DFT results

CoHO₂ (R3m) by HSE06+D3 → calculated least direct gap 4.28 eV, density 5.09 g/cm³; vs expt.: CoHO2 (heterogenite, R-3m): density = 4.931 g/cm³ (calculated from X-ray cell)
iron molybdenum oxide (Fe₂Mo₃O₁₂) (R32) by r²SCAN+U → volume 16.8 Å³ per atom
cobalt tantalum tungsten oxide (Co₂TaWO₈) (P2) by r²SCAN+U → largest atomic moment 3.01 μB, magnetisation 0.00 T, lead of parallel spins over the best other order -13 meV per magnetic atom
lutetium scandium arsenide (LuScAs₂) (R3̄m) by DFT-r2SCAN → calculated band gap 0.00 eV
Cu2ZnGeTe4 (I-42m) by DFT-HSE06 → calculated band gap 0.38 eV
Co3InSe4 (C2) by DFT-r2SCAN → formation energy -0.36 eV per atom
scandium nickel silicide (Sc₂NiSi₂) (C2/m) by DFT-r2SCAN → largest atomic moment 0.22 μB, magnetisation 0.09 T, size of the spin polarisation at Fermi level 28 %, lead of parallel spins over the best other order 7 meV per magnetic atom
intermetallic Cs₄PdPb₄ (C2/c) by DFT-r2SCAN → magnetic moment 0.00 μB per atom
lithium molybdenum oxide (Li₃Mo₄O₈) (C2) by r²SCAN+U → magnetic moment 0.00 μB per atom
strontium chromium osmium oxide (Sr₂CrOsO₆) (I4/m), transition: Curie by r²SCAN linear response, Monte Carlo → Curie temperature by linear response 567 K; vs expt.: Sr2CrOsO6 (double perovskite): Curie temperature = 725 K (ferrimagnetic, approximate)
tantalum nickel germanide (Ta₅Ni₂Ge₃) (C2/m) by DFT-r2SCAN → formation energy -0.29 eV per atom
thorium selenide (ThSe₂) (Pnma) by DFT-HSE06 → calculated least direct gap 1.13 eV